According to r2SCAN meta-GGA, a Zn atom (bonded to 4 O; 3.18 Å from the defect) at an O vacancy (charge +2; the missing O was bonded to 1 In and 2 Ga; nearest metals In at 1.8 Å, Ga at 2.1 Å, Ga at 2.9 Å, Zn at 3.2 Å and Ga at 3.3 Å) in In-Ga-Zn oxide (amorphous, 1:2:1 metal atomic ratio) (remark: such values missed their lab check; a learned potential made the glass) has a ⁶⁷Zn C_Q of -15.4 MHz and an EFG asymmetry parameter η of 0.69.

According to LAK on r2SCAN geometries, a Zn atom (bonded to 4 O; 2.76 Å from the defect) at an O vacancy holding two H (charge +2; as one H on metal and a hydroxyl; the missing O was bonded to 3 In and 1 Ga; nearest metals Ga at 1.8 Å, In at 2.3 Å, In at 2.5 Å, In at 2.5 Å and Ga at 3.6 Å) in amorphous In-Ga-Zn oxide (In:Ga:Zn = 2:1:2) (remark: such values missed their lab check; a learned potential made the glass) has a ⁶⁷Zn C_Q of 17.5 MHz.

According to r2SCAN meta-GGA, a Zn atom (bonded to 4 O; 3.63 Å from the defect) at an O vacancy holding two H (charge 0; as two H on metals; the missing O was bonded to 2 Ga and 1 Zn; nearest metals Ga at 1.7 Å, Zn at 1.9 Å, Ga at 2.9 Å, Zn at 3.4 Å and Zn at 3.6 Å) in amorphous oxide of Ga and Zn in the atomic ratio 1:5 (remark: such values missed their lab check; a learned potential made the glass; includes a lasting rearrangement of the glass) has a ⁶⁷Zn C_Q of 35.5 MHz and an EFG asymmetry parameter η of 0.15.

According to HSE06 on r2SCAN geometries, a Zn atom (bonded to 5 O; to 6 O without the defect; 2.04 Å from the defect) at an O vacancy (charge 0; the missing O was bonded to 1 Ga and 3 Zn; nearest metals Zn at 1.4 Å, Ga at 1.6 Å, Zn at 2.0 Å, Zn at 2.0 Å and Ga at 3.1 Å) in In-Ga-Zn oxide (amorphous, 1:3:2 metal atomic ratio) (remark: such values missed their lab check; a learned potential made the glass; the sign means little, as η is near 1) has a ⁶⁷Zn C_Q of -12.7 MHz.

According to r2SCAN meta-GGA, a Zn atom (neighbours O at 1.90, 1.97, 1.99 and 2.20 Å; nearest metal Zn at 2.91 Å; 2.77 Å from the defect) at an O vacancy (charge +2; the missing O was bonded to 2 In and 1 Zn; nearest metals In at 2.0 Å, In at 2.1 Å, Zn at 2.8 Å, Zn at 3.3 Å and Zn at 3.5 Å) in amorphous oxide of In and Zn in the atomic ratio 1:1 (remark: such values missed their lab check; a learned potential made the glass) has a ⁶⁷Zn C_Q of 19.4 MHz and an EFG asymmetry parameter η of 0.54.

According to r2SCAN meta-GGA, a Zn atom (bonded to 5 O at 1.98 to 2.43 Å) in In-Ga-Zn oxide (amorphous, 5:1:6 metal atomic ratio) (quenched sample no. 4, free of defects) (remark: such values missed their lab check; a learned potential made the glass) has a ⁶⁷Zn C_Q of 24.3 MHz and an EFG asymmetry parameter η of 0.75.

According to HSE06 on r2SCAN geometries, a Zn atom (bonded to 4 O; 3.73 Å from the defect) at an O vacancy (charge +2; the missing O was bonded to 1 In and 3 Zn; nearest metals In at 2.1 Å, Zn at 2.3 Å, Zn at 2.7 Å, Zn at 3.1 Å and Zn at 3.2 Å) in amorphous oxide of In and Zn in the atomic ratio 1:3 (remark: such values missed their lab check; a learned potential made the glass) has a ⁶⁷Zn C_Q of 26.3 MHz.

At the r2SCAN meta-GGA level, a Zn atom (bonded to 4 O; 2.90 Å from the defect) at an O vacancy holding one H (charge -1; as H on metal; the missing O was bonded to 2 Ga and 2 Zn; nearest metals Ga at 1.5 Å, Ga at 1.6 Å, Zn at 1.9 Å, Zn at 2.4 Å and Zn at 2.9 Å) in amorphous Ga-Zn oxide (Ga:Zn = 1:1) (remark: such values missed their lab check; a learned potential made the glass; metals trap two of the electrons, and in HSE06 such forms are almost never as stable as charge +1) shows a ⁶⁷Zn C_Q of 23.1 MHz and an EFG asymmetry parameter η of 0.80.

At the r2SCAN meta-GGA level, a Zn atom (bonded to 3 O and 1 H; to 4 O without the defect; 1.75 Å from the defect) at an O vacancy holding one H (charge +1; as H on metal; the missing O was bonded to 4 Zn; nearest metals Zn at 1.8 Å, Zn at 1.8 Å, Zn at 2.4 Å, Zn at 2.9 Å and Zn at 3.1 Å) in amorphous In-Zn oxide (In:Zn = 1:5) (remark: such values missed their lab check; a learned potential made the glass) shows a ⁶⁷Zn C_Q of 11.1 MHz and an EFG asymmetry parameter η of 0.73.

At the LAK on r2SCAN geometries level, a Zn atom (bonded to 3 O; 3.08 Å from the defect) at an O vacancy (charge +2; the missing O was bonded to 3 In; nearest metals In at 2.4 Å, In at 2.6 Å, In at 2.9 Å, Zn at 3.1 Å and In at 4.0 Å) in a-InGaZnO4 at a low density of 4.75 g/cm³ (remark: such values missed their lab check; a learned potential made the glass) shows a ⁶⁷Zn C_Q of 53.4 MHz.

At the r2SCAN meta-GGA level, a Zn atom (bonded to 4 O at 1.88 to 2.08 Å) (the highest in coupling of 3 such) in In-Ga-Zn oxide (amorphous, 1:1:4 metal atomic ratio) (quenched sample no. 2, free of defects) (remark: such values missed their lab check; a learned potential made the glass) shows a ⁶⁷Zn C_Q of 22.5 MHz and an EFG asymmetry parameter η of 0.35.

According to r2SCAN meta-GGA, a Zn atom (bonded to 4 O; 3.03 Å from the defect) at an O vacancy (charge 0; the missing O was bonded to 2 Ga and 1 Zn; nearest metals Ga at 1.3 Å, Ga at 1.3 Å, Zn at 3.0 Å, Zn at 3.0 Å and Zn at 3.5 Å) in amorphous In-Ga-Zn oxide (In:Ga:Zn = 1:3:6) (remark: such values missed their lab check; a learned potential made the glass; includes a lasting rearrangement of the glass; the sign means little, as η is near 1) has a ⁶⁷Zn C_Q of -16.0 MHz and an EFG asymmetry parameter η of 0.95.

According to r2SCAN meta-GGA, a Zn atom (bonded to 4 O; 3.03 Å from the defect) at an O vacancy (charge +2; the missing O was bonded to 4 In; nearest metals In at 2.4 Å, In at 2.4 Å, In at 2.5 Å, In at 2.7 Å and Zn at 3.0 Å) in amorphous In-Zn oxide (In:Zn = 1:2) (remark: such values missed their lab check; a learned potential made the glass; the structure isn't a minimum in HSE06) has a ⁶⁷Zn C_Q of -28.3 MHz and an EFG asymmetry parameter η of 0.69.

At the HSE06 on r2SCAN geometries level, a Zn atom (bonded to 4 O; 3.45 Å from the defect) at interstitial H (charge -1; as H on metal; nearest metals In at 1.8 Å, Ga at 2.4 Å, In at 2.6 Å, In at 3.2 Å and Zn at 3.4 Å) in amorphous In-Ga-Zn oxide (In:Ga:Zn = 2:1:1) (remark: such values missed their lab check; a learned potential made the glass; usually not the lowest form at this charge; includes a lasting rearrangement of the glass) shows a ⁶⁷Zn C_Q of -28.9 MHz.

According to LAK on r2SCAN geometries, a Zn atom (bonded to 4 O; 3.35 Å from the defect) at an O vacancy (charge 0; the missing O was bonded to 3 In; nearest metals In at 2.0 Å, In at 2.1 Å, In at 2.3 Å, In at 2.9 Å and Zn at 3.2 Å) in In-Ga-Zn oxide (amorphous, 10:1:1 metal atomic ratio) (remark: such values missed their lab check; a learned potential made the glass; it may ionize in a larger cell) has a ⁶⁷Zn C_Q of 27.4 MHz.

According to r2SCAN meta-GGA, a Zn atom (bonded to 4 O; 3.66 Å from the defect) at an O vacancy holding one H (charge +1; as H on metal; the missing O was bonded to 1 In, 1 Ga and 2 Zn; nearest metals Ga at 1.7 Å, In at 2.2 Å, Zn at 2.9 Å, Zn at 3.0 Å and Zn at 3.0 Å) in In-Ga-Zn oxide (amorphous, 3:1:2 metal atomic ratio) (remark: such values missed their lab check; a learned potential made the glass; includes a lasting rearrangement of the glass) has a ⁶⁷Zn C_Q of 17.7 MHz and an EFG asymmetry parameter η of 0.62.

According to r2SCAN with semicore states, a Zn atom (bonded to 4 O at 1.89 to 2.02 Å) in In-Ga-Zn oxide (amorphous, 1:1:2 metal atomic ratio) (quenched sample no. 1, free of defects) (remark: such values missed their lab check; a learned potential made the glass) has a ⁶⁷Zn C_Q of -15.5 MHz.

According to HSE06 on r2SCAN geometries, a Zn atom (with a share of the trapped electrons; neighbours O at 1.98, 1.98 and 2.01 Å; nearest metal In at 2.62 Å; 5.42 Å from the defect) at interstitial H (charge -1; as a hydroxyl; nearest metals In at 2.6 Å, In at 2.8 Å, In at 2.9 Å, Ga at 3.0 Å and In at 3.1 Å) in In-Ga-Zn oxide (amorphous, 2:2:1 metal atomic ratio) (remark: such values missed their lab check; a learned potential made the glass; the structure isn't a minimum in HSE06; metals trap two of the electrons, and in HSE06 such forms are almost never as stable as charge +1; includes a lasting rearrangement of the glass) has a ⁶⁷Zn C_Q of 7.1 MHz and an EFG asymmetry parameter η of 0.78.

At the LAK on r2SCAN geometries level, a Zn atom (bonded to 4 O; 2.91 Å from the defect) at an O vacancy holding one H (charge -1; as H on metal; the missing O was bonded to 2 Ga and 2 Zn; nearest metals Ga at 1.8 Å, Zn at 2.6 Å, Zn at 2.8 Å, Zn at 3.3 Å and Zn at 3.4 Å) in amorphous Ga-Zn oxide (Ga:Zn = 1:2) (remark: such values missed their lab check; a learned potential made the glass; metals trap two of the electrons, and in HSE06 such forms are almost never as stable as charge +1; includes a lasting rearrangement of the glass) shows a ⁶⁷Zn C_Q of 22.7 MHz.

According to r2SCAN meta-GGA, a Zn atom (bonded to 4 O; to 5 O without the defect; 3.89 Å from the defect) at an O vacancy holding one H (charge +1; as H on metal; the missing O was bonded to 1 In and 2 Zn; nearest metals Zn at 2.0 Å, Zn at 2.2 Å, In at 2.5 Å, Zn at 3.0 Å and In at 3.1 Å) in amorphous In-Ga-Zn oxide (In:Ga:Zn = 2:1:3) (remark: such values missed their lab check; a learned potential made the glass) has a ⁶⁷Zn C_Q of -17.2 MHz and an EFG asymmetry parameter η of 0.37.

At the r2SCAN meta-GGA level, a Zn atom (with a share of the trapped electrons; neighbours O at 1.93, 1.95 and 2.08 Å; nearest metal Ga at 2.53 Å; 1.68 Å from the defect) at an O vacancy (charge 0; the missing O was bonded to 1 In, 1 Ga and 1 Zn; nearest metals Ga at 1.6 Å, Zn at 1.7 Å, In at 2.3 Å, In at 3.0 Å and Zn at 3.1 Å) in amorphous In-Ga-Zn oxide (In:Ga:Zn = 4:2:3) (remark: such values missed their lab check; a learned potential made the glass) shows a ⁶⁷Zn C_Q of 16.2 MHz and an EFG asymmetry parameter η of 0.24.